Formula; Case; Method; Remark; Result
Mn diffusion along the Ru(0001)/Ti-terminated TiN(111) coincidence interface; domain-matched at 16:13 surface unit cells, 13.9° twist, TiN carrying strains of 0.3% and 0.3%; PBEsol; "the same calculation in r2SCAN missed its lab check; an idealized interface"; "energy of substitutional Mn above the most favourable Mn configuration there 0.00 eV; energy difference between the substitutional Mn–vacancy pair on Ru sites and the most stable state of Mn there 1.78 eV; relative energy of the Mn interstitial or interstitialcy, referenced to the most stable Mn state there 3.21 eV"
Mn diffusion along the coincidence interface of Cu(111) with two sheets of 2H-MoS2; domain-matched at 19:12 surface unit cells, 6.6° twist, MoS₂ carrying strains of -0.2% and -0.2%; r²SCAN+rVV10; "the same calculation in r2SCAN missed its lab check; an idealized interface"; "energy of substitutional Mn above the most favourable Mn configuration there 0.00 eV; energy difference between the substitutional Mn–vacancy pair on Cu sites and the most stable state of Mn there 0.40 eV; relative energy of the Mn interstitial or interstitialcy, referenced to the most stable Mn state there 1.58 eV"